compound, symmetry, theory, mean atomic volume [A^3/atom]
In₄Se₅S, "C2/m, no. 12", r²SCANh, 25.5